{"compound": "amorphous InGaZnO4", "system": "O atom (neighbours Ga at 1.89 Å (which has 4 O), Zn at 2.05 Å (3 O), In at 2.18 Å (6 O), Zn at 2.23 Å (4 O); 3.64 Å from the defect) at an O vacancy holding one H (charge +1; as H on metal; the missing O was bonded to 2 Ga and 1 Zn; nearest metals Ga at 1.8 Å, Zn at 2.0 Å, Ga at 2.8 Å, Zn at 3.2 Å and In at 3.3 Å)", "method": "DFT (r2SCAN)", "remark": "such values missed their lab check; a learned potential made the glass", "oxygen-17 quadrupolar coupling C_Q [MHz]": 2.33, "asymmetry parameter η of the electric field gradient tensor": 0.86}